At the HSE level, Na2W2O7 [Cmce] shows a calculated E_g of 5.45 eV.
At the r2SCAN+rVV10 level, Ti9S10 [P6_3/mmc] shows an E_exfol of 27.5 meV Å⁻² and an exfoliation energy per unit area without the van der Waals term of 6 meV Å⁻².
According to r²SCAN, a (10-11)-oriented surface of Hf2In [P6_3/mmc] has a surface energy per unit area of 1.57 J/m^2.
At the RPBE level, Sr15LaAcHf15O48 [P1] (compare: mixture) shows a RPBE equilibrium volume of 14.59 Å³ per atom and an energy of formation E_f at the RPBE level of -3.137 eV atom⁻¹.
At the HSEsol level, LiTaO2 [P6_3/mmc] shows a volume per atom of 9.3 Å³ per atom.
According to r2SCANh, CaSn(SO4)3 [R3c] has a ΔH_f of -1.80 eV atom⁻¹.
At the r²SCAN level, UAl2Si [P4/mmm] shows a ΔH_f of -0.32 eV atom⁻¹.
According to r²SCAN, Ba2ScIrO3 [Cmcm] has a bulk modulus K of 87 GPa.